First-principles data

Within HSE06, a tellurium substitutional on oxygen (Te_O) in beta-Ga2O3 (#12) (net charge +1, electron spin 1/2, host O site with 3 bonds to Ga averaging 1.91 Å, symmetry close to Cs) (remark: this charge is never the stable one) is found to have a summed spin population Σρ(Ga) of 0.07 electrons, a summed spin population Σρ(O) of 0.37 electrons and a summed spin population Σρ(Te) of 0.56 electrons.